First-principles data

We ran DFT (r2SCAN) on Al-substituting Mo at the [001] symmetric tilt Σ5 (310) grain boundary in CsCl-type RhAl (solute on the roomiest Al site, 0.84 nm² of boundary per solute atom) (remark: not checked against measurements) and found that its energy change on moving the solute from a substitutional site in bulk RhAl to the segregation site is -1.30 eV.